DFT results

With PBEsol, we obtain for a (0001) film of Cu (about 10 Å thick, with Au for the outermost Cu) a ⟨dNN⟩ of 2.520 Å.

With LDA, we obtain for a rhombohedral antimony(0001) slab (slab thickness = 18.4 Å) a surface energy of 0.33 J/m^2.

With PBE, we obtain for a GaBSb₂(112̄0) slab (R3m) (slab thickness = 6.1 Å) a ⟨dNN⟩ of 2.256 Å, a slab thickness d between the centres of the outermost atoms of 4.743 Å and a shortest nearest-neighbor distance of 1.733 Å.

Calculations on tellurium substituting for phosphorus (TeP) in TaP (tantalum phosphide) (P6̄m2) (biaxial ε∥ = -1.2% on (0001), 12.5% Te) with PBE yield a mean density of states in a window of roughly ±0.4 eV centred on EF of 0.225 states/eV per atom.

With PBE, we obtain for a (10-10) film of Nb₂C (diniobium carbide) (thickness of about 11 Å, with substitution of the outermost Nb by Ta) a ⟨dNN⟩ of 2.159 Å, a vertical distance between the top and bottom atoms of 9.453 Å and a shortest interatomic distance between a substituted site and the remainder of the film of 2.100 Å.

With PBE, we obtain for aluminum substituting for tin (AlSn) (next to 3 Ge and 1 Sn) in Sn₂SiGe₃ (P3m1) (1-in-12 replacement) a calculated HOMO-LUMO energy gap ΔEHL of 0.000 eV.

With PBEsol, we obtain for the (110) surface of Fe2CoNi (P4/mmm) (8.1 Å film) a surface energy of 2.24 J/m^2.

Calculations on the (11-20) surface of FePtNi (P3m1) (5.3 Å film) with PBEsol yield a magnetic moment of 1.30 Bohr magnetons per atom.